A 2D sheet of In3Sb3SeS2Te6 was studied in DFT-HSE06 (remark: doubtful), where its E_vac − E_CBM equals 4.97 eV. The point defect Mn_Fe (4-fold site) in Fe5B2Si in I4/mcm (x_Mn = 10%) was studied in DFT (LDA), where its a-axis lattice constant equals 5.419 angstrom, its c lattice constant equals 9.828 angstrom, its average bond length at the dopant site (4 nearest neighbors) equals 2.161 angstrom and its ΔV/V (per-atom volumes) equals -0.333 %. A (110) slab of zinc-blende Si0.5Ge0.5 in F-43m (5.9-Å-thick slab passivated with hydrogen) was studied in rSCAN, where its IP equals 4.90 eV. A (110) slab of rock-salt KCl (11.3 Å slab) was studied in PBE+D3(BJ)-ATM, where its surface energy γ equals 0.36 J/m². As measured, KCl (Fm-3m) has a surface energy of 0.11 J/m² (298 K).